Computed values

Compound & Symmetry & System & Theory & Remark & Directional harmonic mean hole mass ⟨1/m_h*⟩⁻¹ [m_e] \\
\hline
ZrSSe & - & sheet, +1% biaxial strain in its plane & PBE & - & 0.204 \\
H4NF & P63mc, No. 186 & under biaxial strain of +1% in the (0001) plane, other dimensions fixed & PBEsol & doubtful & 5.778 \\
cubic perovskite CaHfO3 & Pm-3m, No. 221 & under 6 GPa & r²SCAN & doubtful & 1.242 \\
PbHgS2 & I4/mcm, No. 140 & - & r²SCAN & - & 0.386 \\